DFT results

compound & space group & case & method & result \\
\hline
Mg$_{2}$NiNb$_{2}$O$_{8}$ & C2/c & (311)-oriented surface & r²SCAN & γ$_{surf}$ 1.19 J/m^2 \\
YCuTeSe & P21/c & (10-2) surface & r2SCAN+rVV10 & E$_{vac}$ − E$_{VBM}$ 4.87 eV \\
Ni$_{3}$SiB & C2/m & (31$\bar{1}$)-oriented surface, non-spin-polarized & r²SCAN & γ$_{surf}$ 1.54 J/m^2 \\
CoSn$_{2}$ & I4/mcm & - & r²SCAN & density ρ 9.04 g/cm³; cohesive energy (E$_{coh}$) 3.64 eV per atom; N(E$_{F}$) 0.295 per eV per atom \\